Calculated properties

r²SCAN+rVV10 predicts that a neutral Pb atom on Si's site in clean Si(001)-2×1, with its top layer of Ge (2.36 nm² cell) has an average bond length between Pb in the second atomic layer and its host neighbors of 2.70 Å, a d̄(Pb–host), third layer, inter-row site of 2.61 Å, a d̄(Pb–host), third layer, under-row site of 2.82 Å, a mean Pb–host bond length at a layer-4 site between the dimer rows of 2.60 Å, a d̄(Pb–host), fourth layer, under-row site of 2.59 Å and a mean Pb-host bond distance (Pb in the 6th atomic layer) of 2.58 Å.